{"compound": "alpha-Mo₃Bi₂O₁₂", "system": "Bi-on-Mo antisite, 4e site (0.04, 0.61, 0.42)", "method": "r²SCAN with HSE06 band edges", "E(-1/0) - E_VBM [eV]": 0.90, "E_CBM - E(-1/0) [eV]": 2.78}
{"compound": "ordered Ge₀.₄₃₇₅Si₀.₅₆₂₅", "space_group": "Pm", "system": "Al replacing Ge, Wyck. 1a, frac. coords. 0.63 0 0.63, most defect-favoring growth limit", "method": "r²SCAN with HSE06 band edges", "defect formation energy E^f for a mid-gap Fermi level [eV]": 0.27}
{"compound": "Al₈Fe₄Y (110) surface", "space_group": "I4/mmm", "system": "top layer YFe₂, then 2 Al", "method": "r2SCAN", "WF [eV]": 3.48}
{"compound": "GaP", "space_group": "F-43m", "system": "Sn migration by the interstitial mechanism, zinc-blende, charge 0", "method": "HSE06", "three-dimensional migration energy [eV]": 1.09}
{"compound": "ordered CdTe₀.₅Se₀.₂₅S₀.₂₅", "space_group": "I4̄2m", "system": "N replacing S", "method": "r²SCAN+rVV10 with HSE06 band edges", "E(-1/0) - E_VBM [eV]": 0.07, "E_CBM - E(-1/0) [eV]": 1.31}
{"compound": "PtCu3", "space_group": "Pm-3m", "system": "(110) surface, ending in half a plane of PtCu over 2 Cu", "method": "r2SCAN", "WF [eV]": 4.71}
{"compound": "HgCuAgSiSe₄ (001) surface", "space_group": "I4̄", "system": "top layer Ag (out of AgCu), then 2 Se, from the bulk band edges", "method": "r2SCAN", "IP [eV]": 4.84}
{"compound": "PtCoAgO₄ (101) surface", "space_group": "Imma", "system": "top layer half a layer of Co, then Ag", "method": "r²SCAN+U", "filled surface-state position with respect to the VB maximum [eV]": 0.46, "energy of the lowest unoccupied surface state below the CBM [eV]": 0.75, "azimuthally averaged tensile surface stress [N/m]": -0.1}
{"compound": "ZnGeAs₁.₂₅P₀.₇₅", "space_group": "I4̄2d", "system": "disordered solid solution", "method": "r2SCAN", "ΔE_mix [meV/atom]": 5.4, "regular-solution coefficient of the mixing energy [eV per shared site]": 0.046, "ρ [g cm⁻³]": 4.92, "volume in excess of the Vegard's law prediction [%]": -0.1}
{"compound": "CaCu2F8", "space_group": "I422", "system": "(101) surface, ending in F over F", "method": "r2SCAN", "outward displacement of the outermost F atoms relative to the slab centre [Å]": -0.29}
{"compound": "α-NbO₂", "system": "C replacing O, Wyckoff site 16f, x = 0.01, y = 0.37, z = 0.99", "method": "DD-RSH-CAM", "remark": "further charges may be stable; The perfect crystal gains by a distortion that a defect or a carrier set off in another calculation, so it is probably unstable at 0 K, and these numbers are for the undistorted form", "ZPL energy for hole capture by the -1 charge state [eV]": 0.92, "reorganisation energy λ for hole capture by a centre of charge -1 [eV]": 0.56, "average phonon energy ⟨ħω⟩ for hole trapping at a defect of charge -1 [meV]": 62, "lower bound to the Huang-Rhys S factor for hole capture at a centre in charge state -1": 9.0, "classical energy barrier for hole capture by multiphonon emission at charge -1 [eV]": 0.06}
{"compound": "PdSb₂ (110) surface", "space_group": "Pa3̄", "system": "top layer half a layer of Sb, then PdSb", "method": "r2SCAN", "outward displacement of the outermost Sb atoms relative to the slab centre [Å]": -0.85}
{"compound": "Ga₂CaO₄", "space_group": "Pna2₁", "system": "Li replacing Ca, site at 0.18 0.49 0.05, multiplicity 4, Wyckoff letter a", "method": "DD-RSH-CAM", "E(0/+3) - E_VBM [eV]": 2.00, "E_CBM - E(0/+3) [eV]": 4.75, "E(-1/0) - E_VBM [eV]": 2.56, "E_CBM - E(-1/0) [eV]": 4.19}
{"compound": "clinoenstatite (MgSiO₃)", "system": "Mg self-interstitial, under the most favorable growth conditions for the defect", "method": "r²SCAN with HSE06 band edges", "remark": "further charges may be stable", "formation energy at the VBM for charge state +2 [eV]": -5.36, "formation energy at the VBM for charge state +1 [eV]": 0.31, "formation energy at the VBM for charge state 0 [eV]": 5.07}
{"compound": "AlVO4", "space_group": "C2/m", "system": "Mg on Al's site, in the growth that favours it most", "method": "r²SCAN with HSE06 band edges", "formation energy at the VBM for charge state +1 [eV]": 2.51, "formation energy at the VBM for charge state 0 [eV]": 2.71, "formation energy at the VBM for charge state -1 [eV]": 3.46}
{"compound": "HfBa₄O₆", "space_group": "R3̄c", "system": "Ba_Hf + Hf_Ba antisite pair, charge: 0", "method": "r2SCAN", "formation energy of a close antisite pair [eV]": 1.47}
{"compound": "HfO2", "space_group": "P21/c", "system": "S migration by the vacancy mechanism, monoclinic, on O's site, paired with a vacancy of O, charge 0", "method": "HSE06", "barrier to migration along the (1 0 0) plane [eV]": 3.11}
{"compound": "V₃Si₀.₇₅Ga₀.₂₅", "space_group": "Pm3̄n", "system": "disordered solid solution", "method": "r2SCAN", "formation energy per atom [eV atom⁻¹]": -0.44}
{"compound": "MnTaGe", "space_group": "P6̄2m", "system": "neutral Ge-site vacancy, Wyckoff 1a, (x, y, z) = (0, 0, 0), Ge-rich chemical potentials", "method": "r2SCAN", "energy of formation [eV]": 2.15}
{"compound": "AuZrF6", "space_group": "P-1", "method": "r²SCAN+rVV10", "Au-projected spin moment magnitude from a calculation with spin-orbit coupling [Bohr magnetons]": 0.58}
{"compound": "CdTe0.629S0.371", "space_group": "F-43m", "system": "random alloy", "method": "r²SCAN+rVV10", "formation energy per atom [eV atom⁻¹]": -0.59}
{"compound": "SnNi₄Sc (110) surface", "space_group": "F4̄3m", "system": "top layer half a layer of Ni, then ScNi₂Sn", "method": "r2SCAN", "azimuthally averaged tensile surface stress [N/m]": 1.8}
{"compound": "Zn2SeS", "space_group": "P-4m2", "system": "V on Zn's site", "method": "HSE06", "E(0/+1) - E_VBM [eV]": 1.39, "E_CBM - E(0/+1) [eV]": 1.37}
{"compound": "bixbyite La₂O₃", "system": "O-site vacancy", "method": "r²SCAN with HSE06 band edges", "number of unpaired electrons (q = +2)": 0.00, "number of unpaired electrons (q = +1)": 1, "number of unpaired electrons (q = 0)": 0.00, "number of unpaired electrons (q = -1)": 1}
{"compound": "W₂LaRbO₈", "space_group": "C2/m", "system": "Zr replacing La, under the most favorable growth conditions for the defect", "method": "r²SCAN with HSE06 band edges", "remark": "further charges may be stable", "formation energy at the VBM for charge state +1 [eV]": -1.88, "formation energy at the VBM for charge state 0 [eV]": 2.46, "formation energy at the VBM for charge state -1 [eV]": 6.91}
{"compound": "Mg5NiO6", "space_group": "C2/m", "system": "(10-1) surface, ending in Mg5NiO6 over Mg5NiO6, from the bulk band edges", "method": "r²SCAN+U", "IP [eV]": 5.17}
{"compound": "Ca₂NI (101̄0) surface", "space_group": "P6₃/mmc", "system": "top layer I (out of Ca₂I), then 2 Ca (out of Ca₂I) and 2 N, from the bulk band edges", "method": "HSE06", "IP [eV]": 5.95}
{"compound": "In", "space_group": "Fm-3m", "system": "(110) surface, ending in In over In", "measured": "In (I4/mmm): mean surface energy = 0.674 J/m² (high temperature, near melting point)", "method": "r2SCAN", "surface energy σ [J/m²]": 0.40}
{"compound": "rutile SnO₂", "system": "H interstitial migration, +1 charge state", "method": "RPA+ on r²SCAN's orbitals", "remark": "this method missed its lab check", "migration barrier along [0 0 1] [eV]": 0.84}
{"compound": "GaInCuAgSe₄", "space_group": "I4̄", "method": "r²SCAN+rVV10", "average volume per atom [Å³/atom]": 24.3}
{"compound": "Ta₂Ba₃O₈ (011̄5) surface", "space_group": "R3̄m", "system": "top layer O, then 2 O, from the bulk band edges", "method": "HSE06", "IP [eV]": 7.24}
{"compound": "NiCaGe (100) surface", "space_group": "P4/nmm", "system": "top layer NiCaGe, then NiCaGe", "method": "r2SCAN", "outward displacement of the outermost Ca atoms relative to the slab centre [Å]": 0.16, "outward displacement of the outermost Ni atoms relative to the slab centre [Å]": -0.29, "outward displacement of the outermost Ge atoms relative to the slab centre [Å]": 0.04}